Calculated properties

NbTaY2O8 (Pnc2); LDA (remark: doubtful: it includes the strain energy of another functional's geometry); formation enthalpy: -3.49 eV/atom
TiMg2GeO6 (R3); SevenNet-l3i5+D3(BJ) (machine-learned potential); lowest zone-center optical phonon frequency (negative if imaginary): 187.0 cm-1